First-principles data

HSE06 run on monoclinic Hf2CsBr9 in P2/c, Cl substitutional on Br (ClBr) (site 1 of 5), 5.56% Cl finished: lattice constant a = 10.60 Å, unit-cell edge length b = 7.238 Å, cell length c = 13.54 Å, average of the 2 shortest interatomic distances from the doping site = 2.570 Å, relative variation of the volume per atom = -0.719 %
PBEsol run on monoclinic Ga2Pt7Ba3 in C2/m (remark: doubtful: it relaxed to a cell whose proportions differ from the given one's by over 8%) finished: E_f = -0.80 eV per atom
r2SCAN run on beta-ZnP2, Au substitutional on P (AuP) (site 4 of 4), 1 in 16 finished: lattice constant a = 8.717 Å, unit-cell edge length b = 7.269 Å, cell length c = 7.757 Å, average of the 4 shortest interatomic distances from the doping site = 2.558 Å, relative variation of the volume per atom = 2.033 %
PBEsol run on tetragonal NiBa3N2O in P4/mmm, neutral Ba-site vacancy (VBa) (6-fold site), 28-atom cell (remark: doubtful: the moment doesn't fit the electron count, so bands are partly filled on this k-mesh) finished: N(E) within ~0.4 eV of EF = 0.390 states/eV per atom, spin polarization near the Fermi level = 19.17 %, total spin moment ms of the cell = 5.079 μ_B, maximum local spin moment = 0.737 μ_B